Simulation summary

According to PBE0-D3(BJ), the gas-phase reaction Sc(iPr-amd)3 → Sc(iPr-amd)2 + iPr-amd (iPr-amd: N,N'-diisopropylacetamidinato) has a minimum Sc-N distance to the leaving ligand in the reactant of 2.209 Å, a maximum Sc–N bond distance to the dissociating ligand in the undissociated reactant of 2.216 Å, a summed Wiberg-Mayer bond order to the departing ligand of 0.82, a q_Bader(LG), reactant (LG = leaving group) of -0.71 e and an unrelaxed electronic dissociation energy of 533 kJ mol⁻¹.